DFT results

Pd₈InSn₂ (Immm, no. 71), (001) facet, slab thickness = 18.2 Å
functional: N12
remark: doubtful: it includes the strain energy of another functional's geometry
surface energy: 1.44 J/m2

La₂AgCu (Pmn2₁, no. 31), (010) facet, slab thickness = 22.4 Å
functional: r²SCAN
surface energy: 0.97 J/m2

Mn₅Ga₆ (Immm, no. 71), (010) facet, slab thickness = 9.2 Å
functional: r2SCAN+rVV10
remark: doubtful: it includes the strain energy of another functional's geometry
surface energy: 1.66 J/m2

BaRh₂Si₂ (P2₁/c, no. 14), (010) facet, slab thickness = 13.3 Å
functional: HSE06
remark: doubtful: it includes the strain energy of another functional's geometry
surface energy: 1.29 J/m2

Si₄C (R3̄m, no. 166), (112̄0) facet, slab thickness = 5.2 Å
functional: vdW-DF3-opt2
remark: doubtful: it includes the strain energy of another functional's geometry
surface energy: 1.14 J/m2

Rh2AsBi (P21/c), (010) surface, 9.8 Å film
functional: r2SCAN+SOC
surface energy: 0.82 J/m2

YScMn2CSi2 (Cm), (010) surface, 9.2 Å film
functional: r2SCAN+rVV10
surface energy: 2.21 J/m2

NiCu₂Al (I4/mmm, no. 139), (100) facet, slab thickness = 7.0 Å
functional: vdW-DF2
remark: doubtful: it includes the strain energy of another functional's geometry
surface energy: 1.19 J/m2

Ba3Ga4Si2 (C2/m), (110) surface, 16.2 Å film
functional: r²SCAN
surface energy: 0.83 J/m2

Pd₇Al₃ (C2/m, no. 12), (110) facet, slab thickness = 11.6 Å
functional: PBEsol
surface energy: 1.92 J/m2

VCu₂ (P6/mmm, no. 191), (101̄0) facet, slab thickness = 17.9 Å
functional: WC
remark: doubtful: it includes the strain energy of another functional's geometry
surface energy: 2.63 J/m2

ordered In₀.₂₅Ga₀.₇₅N (I4̄2m, no. 121), (100) facet, slab thickness = 6.9 Å
functional: HSE06
surface energy: 2.55 J/m2